First-principles data

Task: estimate the r2SCAN result for InAlP2 (P-4m2) (+0.8% biaxial strain in the (001) plane).
Answer: volume per atom 23.1 Å³ per atom

Task: estimate the MACE-MPA-0 (machine-learned potential) result for Mo$_2$Si$_3$C$_5$ (P3m1).
Answer: formation energy 0.07 eV per atom